Simulation summary

bare TiN(100) versus amorphous SiO2 with 4.1 OH per nm², initial uptake of (2,4-dimethylpentadienyl)(ethylcyclopentadienyl)ruthenium with no inhibitor, precursor at 10 Pa by transition-state theory on r2SCAN+rVV10 (no better than guessing on published processes) (remark: this method missed its lab check on sticking probabilities; first steps on ideal surfaces, not a film's selectivity; one patch of a glass that a learned potential made; the limits are for a further step that takes 1 s or no time; the slab has a lower form; this approach missed its lab check on selectivity; uptake on SiO2 is rough; uptake on TiN(100) may be too high) → lower limit of log10(uptake rate on TiN(100) / uptake rate on SiO$_{2}$) at 150 °C -6.9, lower limit of log10(uptake rate on TiN(100) / uptake rate on SiO$_{2}$) at 250 °C 0.0, lower limit of log10(uptake rate on TiN(100) / uptake rate on SiO$_{2}$) at 350 °C -2.7, upper estimate of the log10 relative uptake rate, TiN (100) versus SiO$_{2}$, at 150 °C 3.4, upper estimate of the log10 relative uptake rate, TiN (100) versus SiO$_{2}$, at 250 °C 2.6, upper estimate of the log10 relative uptake rate, TiN (100) versus SiO$_{2}$, at 350 °C 1.1